PBE0-D3(BJ)/SMD//B3LYP-D4 with no outer waters run on the aqueous conversion of [Sn(C3H3O4)(H2O)3]⁺ (distorted seesaw, singlet, ligand bound by 1 carboxyl O, protonated at carboxyl O) to [Sn(C3H3O4)(H2O)4]⁺ (square pyramidal, singlet, ligand bound by 1 carboxyl O, protonated at carboxyl O), balanced by liquid water; ligand, in any protonation state: malonate (remark: not checked against measurements) finished: standard Gibbs energy change (ΔG°, 25 °C) = 5.1 kJ mol⁻¹
PBE0-D3(BJ)/SMD//B3LYP-D4 with no outer waters run on the aqueous conversion of [Y(C2H4O7P2)(H2O)4]⁻ (capped trigonal prismatic, singlet, ligand bound by 3 phosphoryl O, protonated at alcohol O) to [Y(C2H5O7P2)(OH)(H2O)4]⁻ (dodecahedral, singlet, ligand bound by 3 phosphoryl O, protonated at alcohol O and phosphoryl O), balanced by liquid water; ligand, in any protonation state: 1-hydroxyethane-1,1-diphosphonate (remark: not checked against measurements) finished: standard Gibbs energy change (ΔG°, 25 °C) = 26.1 kJ mol⁻¹